Formula	Symmetry	System	Method	Result
ScTaC2	I4_1/amd, #141	-	r2SCAN	energy of formation -0.80 eV per atom
Rh2BiSb	Pmn2_1, #31	(1 0 1) slab	r2SCAN	adsorption energy of whole H2 in r2SCAN -0.18 eV
Mn4Ir6Ga3	I4/mmm	-	r2SCAN	largest atomic moment 3.82 μB; magnetisation 0.00 T; size of the spin polarisation at Fermi level 0.00 %; lead of parallel spins over the best other order -18 meV per magnetic atom
PtSbAs	Pbca	-	r2SCAN+rVV10	shear modulus 77 GPa; Young's modulus 194 GPa